* orthorhombic Cd₂Cu₃Ni₃ (Pmmm): DFT-LDA mean density of states in a window of roughly ±0.2 eV centred on EF 0.498 states/eV per atom
* Y3GeC (Pm-3m), on the lattice of Y3SnC: PBEsol+SOC mean density of states in a window of roughly ±0.2 eV centred on EF 0.470 states/eV per atom
* NbCo (Pmma): PBEsol+SOC mean density of states in a window of roughly ±0.2 eV centred on EF 1.076 states/eV per atom
* tetragonal IrMn₄Ta₅ (P4/mmm): HSE mean density of states in a window of roughly ±0.2 eV centred on EF 0.401 states/eV per atom
* orthorhombic Al₄CoNi₃ (Pmmm), under biaxial strain of -1% in the (100) plane: LAK mean density of states in a window of roughly ±0.2 eV centred on EF 0.505 states/eV per atom
* CoGe (P63/mmc): TASK mean density of states in a window of roughly ±0.2 eV centred on EF 0.519 states/eV per atom
* rhombohedral Cd₄PbTe₅ (R3̄m): HSE (remark: doubtful) mean density of states in a window of roughly ±0.2 eV centred on EF 0.159 states/eV per atom
* cubic Ru₃Ta (Pm3̄m): GW (G₀W₀@PBEsol) mean density of states in a window of roughly ±0.2 eV centred on EF 1.079 states/eV per atom, average vF 4.744 10⁵ m/s
* tetragonal AlCo₃Nb₂ (P4/mmm), under biaxial strain of +4.5% in the (110) plane: r²SCAN mean density of states in a window of roughly ±0.2 eV centred on EF 0.855 states/eV per atom, strain energy per atom 37.91 meV atom⁻¹, mean biaxial stress (tension positive) 9.817 GPa
* tetragonal Ca₃CuN₂O (P4/mmm), uniaxial strain ε = +2% along [001]: r²SCAN+D3(BJ) mean density of states in a window of roughly ±0.2 eV centred on EF 0.533 states/eV per atom, strain energy per atom 3.954 meV atom⁻¹, longitudinal stress in uniaxial tension (+) or compression (−) 4.200 GPa
* orthorhombic Ag₂Al₆Cu (Immm): MS0 mean density of states in a window of roughly ±0.2 eV centred on EF 0.286 states/eV per atom
* AgLaPt2Al2 (P-3m1), on the lattice of MgLaPt2Al2: GGA-PBEsol mean density of states in a window of roughly ±0.2 eV centred on EF 0.535 states/eV per atom
* tetragonal LaMg₂Si₂ (P4/mmm): WC mean density of states in a window of roughly ±0.2 eV centred on EF 0.344 states/eV per atom
* monoclinic Cd₃Se₂Sn₂Te₃ (C2/m), under biaxial strain of -1.5% in the (001) plane: GGA-PBEsol mean density of states in a window of roughly ±0.2 eV centred on EF 0.187 states/eV per atom, strain energy per atom 3.263 meV atom⁻¹, mean biaxial stress (tension positive) -1.302 GPa
* Mo (Im-3m), +2.4% uniaxial strain along [001], other dimensions held: HSE mean density of states in a window of roughly ±0.2 eV centred on EF 0.431 states/eV per atom, average vF 9.870 10⁵ m/s
* tetragonal Co₃FeMnNi₃ (P4mm), +3.6% biaxial strain in (001), no Poisson relaxation: SCAN mean density of states in a window of roughly ±0.2 eV centred on EF 0.668 states/eV per atom, spin polarization near the Fermi level -57.89 %, maximum spin magnetic moment on a single atom 3.540 μB